Q: What does r2SCAN give for a vacant N site adjacent to a B-for-Ga substitution in wurtzite GaN (charge +3, Cs symmetry, local vibrational mode: the 4th highest of 9) (remark: may lie within the host's longitudinal optical band)?
A: The isotopic shift Δν in the harmonic approximation (¹⁰B relative to ¹¹B at the B atom of the defect) is 23.8 1/cm.

Task: estimate the r2SCAN result for a H interstitial adjacent to a Mg-for-Al substitution in wurtzite AlN in P6$_3$mc (charge 0, Cs symmetry, local vibrational mode: the highest of 3, mainly a stretch of N-H).
Answer: harmonic frequency shift on replacing the defect's hydrogen with deuterium -876.3 1/cm, ratio of harmonic wavenumbers before and after replacing the H atom in the defect with deuterium 1.370 and isotopic shift in harmonic frequency on replacing ¹⁴N with ¹⁵N at a site 1.03 Å from the defect's H -6.8 1/cm